Calculated properties

* AlH(CH$_3$)$_2$F* on Al/Ir-terminated IrAl(110): rev-vdW-DF2 (remark: a bond is so stretched that an adsorbate may be little more than its pieces; some starts fell apart, so it may be short-lived) internal Al-F bond length of the adsorbate 1.82 angstrom